We ran DFT-HSE06 on TiTa4NbGe3 (space group R3) (remark: doubtful: the cell and its end members may not have kept one structure) and found that its energy relative to the composition-weighted average of TiNb5Ge3 and TiTa5Ge3 in their R3 forms is 3.211 meV per atom.